First-principles data

[DD-r²SCAN] monoclinic ZrO2 [P2_1/c, no. 14], Mn(Zr) center, in its lowest form at each charge (remark: not checked against measurements): relaxation volume (charge -1, Fermi level at the valence band top) = 0.2 Å³, relaxation volume (charge -1, Fermi level at the conduction band bottom) = -0.1 Å³
[r²SCAN] ScSi [Cmcm, no. 63], V(Sc) center: relaxation volume (96-site supercell) = -1.3 Å³
[HSE] 3C-SiC [F-43m, no. 216], Mo(Si) center, in its lowest form at each charge (remark: not checked against measurements): relaxation volume (charge +1, Fermi level at the valence band top) = 5.8 Å³, relaxation volume (charge +1, Fermi level at the conduction band bottom) = 5.4 Å³, slope of the formation energy with tensile biaxial strain in the (001) plane (charge +1, Fermi level at the valence band top, minimum over orientations) = -130 meV/%, slope of the formation energy with tensile biaxial strain in the (001) plane (charge +1, Fermi level at the valence band top, maximum over orientations) = -77 meV/%, slope of the formation energy with tensile strain under uniaxial stress along [110] (charge +1, Fermi level at the valence band top, minimum over orientations) = -69 meV/%, slope of the formation energy with tensile strain under uniaxial stress along [110] (charge +1, Fermi level at the valence band top, maximum over orientations) = -41 meV/%
[DD-r²SCAN] sapphire (Al2O3), Mg(Al)-V(O), in its lowest form at each charge (remark: not checked against measurements): relaxation volume (charge 0) = 3.3 Å³
[DD-r²SCAN] HfO2 [Pca2_1, no. 29], Mg(Hf)-V(O), in its lowest form at each charge (remark: not checked against measurements): relaxation volume (charge -1, Fermi level at the valence band top) = 0.4 Å³, relaxation volume (charge -1, Fermi level at the conduction band bottom) = -1.4 Å³
[r²SCAN] α-Ti [P63/mmc], S on Ti's site (remark: the same calculation in PBEsol missed its lab check): relaxation volume = -7.6 Å³, slope of the formation energy with tensile biaxial strain in the (001) plane = -2 meV/%, slope of the formation energy with tensile strain under uniaxial stress along [100] (minimum over orientations) = -83 meV/%, slope of the formation energy with tensile strain under uniaxial stress along [100] (maximum over orientations) = 164 meV/%
[r²SCAN] NbAl3 [I4/mmm, no. 139], off-center H on the Al site, the 2b Al site, D022 structure: relaxation volume (256-site supercell) = -3.1 Å³, distance from the defect atom to the nearest Nb atom = 2.05 Å, displacement of the H defect atom from the center of its site = 1.10 Å, Bader charge of the H defect atom = -0.52 e
[DD-r²SCAN] bixbyite In2O3 [Ia-3], Sb on In's site, in its lowest form at each charge (remark: not checked against measurements): relaxation volume (charge +2, Fermi level at the valence band top) = -1.4 Å³, relaxation volume (charge +2, Fermi level at the conduction band bottom) = 10.0 Å³, slope of the formation energy with tensile biaxial strain in the (001) plane (charge +2, Fermi level at the valence band top) = 16 meV/%, slope of the formation energy with tensile strain under uniaxial stress along [110] (charge +2, Fermi level at the valence band top, minimum over orientations) = -15 meV/%, slope of the formation energy with tensile strain under uniaxial stress along [110] (charge +2, Fermi level at the valence band top, maximum over orientations) = 26 meV/%
[DD-r²SCAN] diamond cubic Si, Ag(i) center, in its lowest form at each charge: relaxation volume (charge +1, Fermi level at the valence band top) = 14.1 Å³, relaxation volume (charge +1, Fermi level at the conduction band bottom) = 11.4 Å³, slope of the formation energy with tensile biaxial strain in the (001) plane (charge +1, Fermi level at the valence band top) = -110 meV/%, slope of the formation energy with tensile strain under uniaxial stress along [110] (charge +1, Fermi level at the valence band top) = -52 meV/%
[HSE] BN [F-43m], Zn on B's site, in its lowest form at each charge (remark: not checked against measurements): relaxation volume (charge -1, Fermi level at the valence band top) = 9.9 Å³, relaxation volume (charge -1, Fermi level at the conduction band bottom) = 9.4 Å³, slope of the formation energy with tensile biaxial strain in the (001) plane (charge -1, Fermi level at the valence band top) = -391 meV/%, slope of the formation energy with tensile strain under uniaxial stress along [110] (charge -1, Fermi level at the valence band top) = -197 meV/%
[r²SCAN] Mo [Im-3m], W on Mo's site (remark: the same calculation in PBEsol missed its lab check): relaxation volume = 0.3 Å³, slope of the formation energy with tensile biaxial strain in the (110) plane = -5 meV/%, slope of the formation energy with tensile strain under uniaxial stress along [100] = -2 meV/%
[r²SCAN] zinc-blende AlAs [F-43m], Si on Al's site next to interstitial H, in its lowest form at each charge (remark: not checked against measurements): relaxation volume (charge 0) = -1.7 Å³, slope of the formation energy with tensile biaxial strain in the (001) plane (charge 0) = 9 meV/%, slope of the formation energy with tensile strain under uniaxial stress along [110] (charge 0) = 4 meV/%